Simulation summary

| crystal | system | theory | remark | avg. effective CN of Dy | mean distance from Dy to its bonded neighbours [Å] | ⟨q_Bader⟩ of Dy [e] | nearest-neighbor Dy–Dy distance [Å] | minimum distance r_min from Dy to the O vacancy site [Å] | mean change in the vectors of bonds distant from the dopant sites [Å] |
|---|---|---|---|---|---|---|---|---|---|
| isolated slab with 6 metal-atom layers built from bulk ferroelectric Pca21 ZrO₂ in the (001) orientation | polar axis along c, 1×2 supercell (53 Å²) with 2 OH⁻ adsorbed on the positive surface and 2 H⁺ on the negative surface, 2 Dy substituting for Zr and 1 oxygen vacancy, dopants in the outermost cation layer of the negative polar surface | r2SCAN+rVV10 | not checked against measurements | 5.35 | 2.234 | 2.12 | 5.24 | 1.94 | 0.01 |